Computed values

Compound  Space group  System  Method  Remark  Net magnetic moment [μB per atom]
CuMoO4-III  -  (001)-oriented surface, t_film = 5.8 Å  DFT-PBEsol  not the ground state; doubtful: two programs disagree under PBEsol  0.2
GdPd2Ge2  Fmmm, orthorhombic  -  BEEF-vdW  -  1.4
Li3SmBi2  P-3m1  -  v2-sregTM  -  0.9
Cs2VF4  I4/mmm, tetragonal  (001)-oriented surface, t_film = 7.3 Å  r²SCAN+D3(BJ)-ATM  not the ground state  0.4
Nb2Mn3Al  P63/mmc, hexagonal  (10-10)-oriented surface, t_film = 12.5 Å  DFT-HSE06  -  1.1
Sr2IrNiO6  I4/m, tetragonal  -  DFT (LDA)  -  0.4
ordered FeCoSi0.25Ge0.75  Pm, monoclinic  -  vdW-DF-cx  -  0.9
CoPt4Ni4  I4/mmm, tetragonal  (100)-oriented surface, t_film = 15.8 Å  r²SCAN+rVV10  -  0.8
CrAsS4  C2/m, monoclinic  -  rVV10  -  0.5
MnAuCuAl  F-43m, cubic  (110)-oriented surface, t_film = 8.6 Å  DFT-r2SCAN  -  1.1
Cu2Ge3O8  C2/m, monoclinic  (110)-oriented surface, t_film = 9.7 Å  DFT-HSE06  not the ground state; doubtful: two programs disagree under PBEsol  0.2
Fe8Co2Si  C2/m, monoclinic  -  DFT-HSE06  -  2.4
K4NiO4  C2/m  -  DFT-r2SCAN  -  0.2
FeCo6Ga3  P21/m, monoclinic  -  DFT-HSE06  -  1.2
K2TlFeO4  I-4, tetragonal  -  PBEsol0  not the ground state  0.6
CuFeSb  -  (100) film, about 8 Å thick  DFT-r2SCAN  -  0.9
VMnRuCo  F-43m, cubic  (110)-oriented surface, t_film = 6.2 Å  DFT (LDA)  doubtful  1.0
RuIr2Co  I4/mmm  (100) surface, 3.7 Å film  DFT-r2SCAN  -  0.9
Ti6Al2C  -  (111) film, about 14 Å thick (on the ordered crystal's own axes), with Cd for the outermost Al  DFT-r2SCAN  -  0.3
NiAgF2  R-3m, rhombohedral  -  DFT-PBEsol  -  0.5
Sr2TiMnSe6  P-3m1  -  TM  -  0.3
BaVS3  Cmc21  (110) surface, 17.2 Å film  DFT-PBEsol  -  0.1
CoNi3  P4/mmm, tetragonal  (110)-oriented surface, t_film = 5.2 Å  vdW-DF2  -  0.9
Rb2ReCl6  Fm-3m, cubic  (111)-oriented surface, t_film = 5.7 Å  DFT-PBEsol  not the ground state  0.3